First-principles data

crystal	case	theory	remark	Gibbs free energy of the reactant complex relative to the separated reactants at 25 °C [kJ/mol]	ΔG‡(TS1) vs. separated reactants (Zr–Cl formation, 25 °C) [kJ/mol]	ΔG(INT) relative to isolated reactants (bond unbroken, new metal-bound group other than H₂O, T = 25 °C) [kJ/mol]	Gibbs free energy change ΔG on going from the separated reactants to the second TS (Zr–O scission) at 25 °C [kJ/mol]	ΔG$_{PC}$ relative to isolated reactants (T = 25 °C) [kJ/mol]
the aqueous cleavage of the Zr-O bond of Zr(OH)3-OZr(OH)3 (a cluster model of ZrO2) by HCl	3 further explicit waters, etchant at 1 mol/L, its parts already together, a path on which the metal first binds the new group	LC-ωPBE-D3(BJ)/SMD//B3LYP-D4	this method missed its lab check; includes the metal's uptake of water; the metal may hold too few waters; forms with a further bridge, which can be much lower, were left out	-96.2	-87.7	-119.1	-70.6	-85.9